cubic molybdenum (Mo) (space group Im-3m, cubic), [0-11]-oriented step edge, as found on vicinal surfaces inclined toward (100), on the (211) face, non-reconstructed (12 5 5) vicinal slab, 1 ML step height, 15.3 Å terrace width by r2SCAN+rVV10 on rescaled PBEsol geometries (remark: this method missed its lab check; depends on the convention for the terraces' area, here their perpendicular projection) → step formation energy per period 503 meV, step formation energy per length 112.9 meV/Å
cubic cobalt disilicide (CoSi2) (space group Fm-3m, cubic), freestanding 3.07-nm-thick (111)-oriented thin film, 30 atomic layers thick, terminated on each side by Si 0.77 Å above the next Co plane before relaxation, ordered top-side O adsorption at 8.2×10¹⁴ atoms/cm², [1-21] transport at 300 K by DFT-r2SCAN (remark: not checked against measurements) → ballistic conductance per width 28.1 G₀/nm, ballistic conductance per cross-sectional area 0.709 ×10¹⁵ S/m², ratio to the bulk's ballistic conductance per area 0.873, ratio to the bulk's conductivity (at the same constant relaxation time) 0.689, ratio to the clean film's ballistic conductance (along the same crystal direction) 0.931